Computed values

According to HSE, BaSr3Ge2As4 [P21] has a median optical transition energy E_med of 3.708 eV.
According to BEEF-vdW, La2SSe2 [Cmcm] has a median optical transition energy E_med of 4.789 eV.
At the HSE06+BSE level, Cd2TaNbO7 [Cm] shows a median optical transition energy E_med of 7.607 eV.
According to mBJ, ZnSe [C222, no. 21] has a median optical transition energy E_med of 5.681 eV.
At the HSE level, ordered Sn0.125Ge0.75Si0.125 [I-4, no. 82] shows a median optical transition energy E_med of 3.892 eV.
According to B1WC, Ga6N5P [R3, no. 146] has a median optical transition energy E_med of 7.652 eV.
At the DD-r2SCANH level, Ag4SiGeS6 [Cm, no. 8] shows a median optical transition energy E_med of 6.672 eV.
According to HSE, NaSbSeS [P2/m, no. 10] has a median optical transition energy E_med of 4.240 eV.